{"compound": "AuMg2AlTe4", "space_group": "No. 121", "system": "1.5 GPa", "method": "r²SCAN", "remark": "without LO-TO splitting", "highest Γ-point phonon frequency [1/cm]": 318}
{"compound": "ZrZnIn", "space_group": "No. 194", "method": "LDA", "remark": "doubtful: it includes the strain energy of another functional's geometry", "formation enthalpy [eV/atom]": -0.19}
{"compound": "KRuF6", "space_group": "No. 148", "method": "SevenNet-l3i5 (machine-learned potential)", "remark": "without LO-TO splitting", "highest Γ-point phonon frequency [1/cm]": 609}
{"compound": "MgHfN2", "space_group": "No. 166", "system": "2.5 GPa", "method": "GGA-PBEsol", "V/N [Å³/atom]": 10.9}
{"compound": "ScSb2Se4Br", "space_group": "No. 12", "method": "r²SCAN", "theoretical density [g/cm^3]": 5.142, "average nearest-neighbor distance ⟨dNN⟩ [Å]": 2.775, "lattice parameter along the a axis [Å]": 13.31, "b-axis length [Å]": 3.890, "lattice parameter c [Å]": 9.881, "conventional-cell β [°]": 120.3}
{"compound": "InAl5P4Sb2", "space_group": "No. 156", "method": "GGA-PBEsol", "V/N [Å³/atom]": 23.7}
{"compound": "Ge3Si6C", "space_group": "No. 8", "system": "uniaxial ε_[001] = +3%, ε⊥ = 0", "method": "HSE", "theoretical energy band gap [eV]": 0.58}
{"compound": "hexagonal diamond Si", "space_group": "P63/mmc", "system": "+0.75% biaxial strain in the (0001) plane", "method": "SCC-DFTB (tight binding)", "strain energy Es [meV atom⁻¹]": 1.592, "mean in-plane stress (negative in compression) [GPa]": 1.652}
{"compound": "BaSrS2O8", "space_group": "No. 148", "system": "15 GPa", "method": "r²SCAN", "V/N [Å³/atom]": 12.1}
{"compound": "Ti2Cr", "space_group": "No. 63", "system": "biaxial ε∥ = -0.5%, (001) plane", "method": "SevenNet-l3i5 (machine-learned potential)", "min. optical phonon freq. at Γ (imag. as negative) [1/cm]": 113.0}
{"compound": "CsRbY2Se4", "space_group": "No. 187", "method": "HSE", "theoretical energy band gap [eV]": 2.82}
{"compound": "Cs2CaH2F2", "space_group": "No. 139", "method": "BEEF-vdW", "electron effective mass m* [m_0]": 0.66}